Simulation summary

At the LAK on r2SCAN geometries level, a Zn atom (bonded to 4 O; 3.39 Å from the defect) at an O vacancy holding one H (charge +1; as H on metal; the missing O was bonded to 2 Ga and 1 Zn; nearest metals Ga at 1.7 Å, Zn at 2.9 Å, Ga at 3.0 Å, Zn at 3.4 Å and Zn at 3.4 Å) in non-crystalline Ga-Zn oxide of metal composition Ga:Zn = 1:2 (remark: such values missed their lab check; a learned potential made the glass) shows a quadrupole coupling C_Q of ⁶⁷Zn of -40.2 MHz.
According to r2SCAN+rVV10, 2-atom cobalt cluster on the (110) surface of tantalum (lowest-energy structure found, unreacted with the surface) (remark: this method missed its lab check; its magnetic state differs between methods; the reference is hcp Co, though this method puts fcc lower) has an energy per atom relative to the bulk metal of 0.25 eV.
At the scalar-relativistic LDA level, an isolated pair of neutral S and Xe atoms (lowest electronic state found, head-on collision, by centre-of-mass energy) (remark: not checked against measurements) shows a distance of closest approach (at 1000 eV) of 0.584 Å and a distance of closest approach (at 3000 eV) of 0.3919 Å.
According to RPBE-D3//r2SCAN+rVV10, hydroxylated rutile SnO2(110) with 4.7 terminal OH and 4.7 bridging OH per nm², with BCl3 adsorbed (molecularly adsorbed at 0.78 per nm²) (remark: not checked against measurements; depends on the slab's thickness) has an adsorption energy (negative if bound) of -0.93 eV.
According to r2SCAN+rVV10, an M-phase (P21/c) HfO2 (111) film with 3 layers of metal ions and vacuum on both sides (bare slab, in-plane cell relaxed, areas from the unrelaxed cell) (remark: not checked against measurements) has an effective coordination number in cation layer 1 (counted from the surface, mean of both faces) of 5.6 and an effective coordination number in cation layer 2 (counted from the surface, mean of both faces) of 6.6.
At the DFT-r2SCAN level, the Σ17 (410)[001] symmetric tilt grain boundary in rutile TiO2 (remark: not checked against measurements; may depend on the cell's size) shows a grain boundary energy of 1.171 J/m² and an excess volume per area of 0.87 Å.
According to r2SCAN on HSE06 geometries, Fe on Si's site in diamond cubic Si in Fd-3m (charge 0, spin 2, about Cs symmetry, nucleus: Si with 4 Si at 2.34 to 2.36 Å, 3.92 Å from the atom with the most spin, mean of 3 alike) has a net spin on the atom (in its Voronoi cell) of 0.028 electrons.
At the DFT-r2SCAN level, the (10-13) twin boundary in WC-type WC (remark: not checked against measurements) shows a work of separation to the crystal's plain, relaxed faces of 7.34 J/m² and a work of cleaving the perfect crystal on the boundary's planes of 10.15 J/m².
According to RPBE, a C dangling bond (backed by three Si) near the interface of SiO2 on 4H-SiC(11-20) (0.8 Å into the 4H-SiC from interface 2, total charge 0, reaction: C• + H2 → C-H + H) (remark: one path at one site in one model; the same calculation in HSE06 missed its lab check) has an energy of the initial state relative to the neutral dangling bond alone and H2 in the gas of 0.35 eV, an energy of the transition state relative to the neutral dangling bond alone and H2 in the gas of 1.24 eV, an energy of the final state relative to the neutral dangling bond alone and H2 in the gas of 0.72 eV and a reaction energy from separated reactants to separated products of 0.48 eV.
According to ωB97M-V//ωB97X-D3(BJ), gaseous CF2ClBr (name: bromochlorodifluoromethane) has a vertical ionization energy of 11.32 eV and an adiabatic ionization energy of 10.97 eV.
At the binary-encounter-Bethe (BEB) theory on Hartree-Fock orbitals with an ωB97M-V threshold level, gaseous NbCl2 (name: niobium dichloride) (remark: not checked against measurements; Hartree-Fock's electronic state may differ from DFT's) shows a total electron-impact ionization cross section at 70 eV of 11.0 Å², a total electron-impact ionization cross section at 100 eV of 10.5 Å², a total electron-impact ionization cross section at 200 eV of 8.17 Å², a total electron-impact ionization cross section at 500 eV of 4.72 Å² and a total electron-impact ionization cross section at 1000 eV of 2.84 Å².
According to RPBE//rev-vdW-DF2, MoSi2(s) formation via MoBr4(g) + 4 SiH3N(CH3)2(g) → MoSi2(s) + 4 HN(CH3)2(g) + 2 SiBr2(g) + 4 H2(g) (remark: this method missed its lab check, putting depositions too far uphill) has an electronic reaction energy of -0.38 eV, a reaction free energy with each gas at 1 bar (200 °C) of -3.14 eV, a reaction free energy with each gas at 1 bar (300 °C) of -3.71 eV and a reaction free energy with each gas at 1 bar (400 °C) of -4.29 eV.
According to r2SCAN+rVV10, calcium-doped Hf0.5Zr0.5O2 in the polar Pca2_1 phase, Ca on 3.12% of cation sites with compensating V_O on 1.56% of O sites (film orientation (111), -2% biaxial strain, single quasi-random Zr16Hf15CaO63 supercell, lowest unconstrained path located for switching 32 formula units) has a volume per cation site (at the transition state) of 33.21 Å³ and a calculated band gap (at the transition state) of 4.12 eV.
At the r2SCAN on r2SCAN+rVV10 geometries level, the reaction Si-N + NH3 → Si-NH2 + H-N of one molecule with one Si-N bond in Si3N4 with an amorphous structure (for cleavage of one 1.8 Å bond selected for a low transition-state energy, where the attacked Si has 4 N neighbors and the departing N has 3 Si neighbors, with angles of 114° and 115° to the bond at that N) (remark: not checked against measurements; a learned potential made the glass; other bonds change too) shows an energy of the molecule beside the bond before it reacts (relative to the free gas and the empty glass) of -0.40 eV.
At the ωB97M-V//ωB97X-D3(BJ) level, the gas-phase dissociative ionization e⁻ + MoCp(OH) → MoCp + OH⁺ + 2 e⁻ (remark: not checked against measurements) shows a thermochemical threshold energy at 0 K of 18.32 eV.
At the r2SCAN ΔSCF on r2SCAN+rVV10 geometries level, a C atom (bonded to 2 H, N and C; one of 3 alike) of intact adsorbed NEt3 on pristine TiN(100) (surface concentration Γ = 0.86 nm⁻²) (remark: its lab check passed, but had no case like this; the hole is probably overscreened in this small cell) shows a core-level C 1s binding energy (from the Fermi level, calibrated to one measured line) of 287.22 eV.